Simulation summary

4H-SiC, Be diffusing interstitially, 2+ charge state by RPA+ on r2SCAN's orbitals (remark: this method missed its lab check) -> migration barrier (within the (0 0 1) plane) 1.96 eV